Calculated properties

1. tetragonal ZrSiO4 in I41/amd, point defect La_Si: DFT (r2SCAN) La–O nearest-neighbour bond length for charge +3 2.06 Å, Δr(La) from the lattice site, q = +3 1.23 Å, La–O nearest-neighbour bond length for charge +1 2.12 Å, Δr(La) from the lattice site, q = +1 0.75 Å, La–O nearest-neighbour bond length for charge 0 2.03 Å, Δr(La) from the lattice site, q = 0 0.79 Å
2. hafnon (HfSiO4), point defect La_Hf: hybrid DFT (HSE06) (remark: this charge state isn't settled) La–O nearest-neighbour bond length for charge +1 2.23 Å, Δr(La) from the lattice site, q = +1 0.24 Å
3. wurtzite BeO, point defect La_Be: DD-RSH-CAM (remark: this charge state isn't settled) La–O nearest-neighbour bond length for charge -5 2.21 Å, Δr(La) from the lattice site, q = -5 0.20 Å
4. ferroelectric orthorhombic HfO2, point defect La_Hf: DD-RSH-CAM La–O nearest-neighbour bond length for charge +1 2.21 Å, Δr(La) from the lattice site, q = +1 0.24 Å, La–O nearest-neighbour bond length for charge 0 2.29 Å, Δr(La) from the lattice site, q = 0 0.15 Å, La–O nearest-neighbour bond length for charge -1 2.21 Å, Δr(La) from the lattice site, q = -1 0.13 Å
5. corundum-type Ga2O3, point defect La_Ga: DFT (r2SCAN) La–O nearest-neighbour bond length for charge +1 2.18 Å, Δr(La) from the lattice site, q = +1 0.52 Å, La–O nearest-neighbour bond length for charge 0 2.18 Å, Δr(La) from the lattice site, q = 0 0.51 Å
6. YAG (Y3Al5O12), point defect La_Y: DD-RSH-CAM (remark: this charge state isn't settled) La–O nearest-neighbour bond length for charge +2 2.37 Å, Δr(La) from the lattice site, q = +2 0.24 Å, La–O nearest-neighbour bond length for charge +1 2.32 Å, Δr(La) from the lattice site, q = +1 0.04 Å, La–O nearest-neighbour bond length for charge 0 2.39 Å, Δr(La) from the lattice site, q = 0 0.00 Å
7. HfZrO4 in Cmmm, La on Zr's site: DD-RSH-CAM La–O nearest-neighbour bond length for charge +1 2.21 Å, Δr(La) from the lattice site, q = +1 0.56 Å, La–O nearest-neighbour bond length for charge 0 2.25 Å, Δr(La) from the lattice site, q = 0 0.36 Å, La–O nearest-neighbour bond length for charge -1 2.30 Å, Δr(La) from the lattice site, q = -1 0.13 Å
8. rhombohedral YOF in R-3m, La on Y's site: DD-RSH-CAM (remark: this charge state isn't settled) La–O nearest-neighbour bond length for charge -2 2.37 Å, Δr(La) from the lattice site, q = -2 0.11 Å
9. rhombohedral Pb2ZrTiO6 in R3m, point defect La_Zr: hybrid DFT (HSE06) (remark: this charge state isn't settled) La–O nearest-neighbour bond length for charge +3 2.23 Å, Δr(La) from the lattice site, q = +3 0.27 Å, La–O nearest-neighbour bond length for charge -1 2.24 Å, Δr(La) from the lattice site, q = -1 0.09 Å
10. ferroelectric LiNbO3, point defect La_Li: DD-RSH-CAM La–O nearest-neighbour bond length for charge +3 2.27 Å, Δr(La) from the lattice site, q = +3 0.53 Å, La–O nearest-neighbour bond length for charge +2 2.26 Å, Δr(La) from the lattice site, q = +2 0.51 Å, La–O nearest-neighbour bond length for charge +1 2.27 Å, Δr(La) from the lattice site, q = +1 0.56 Å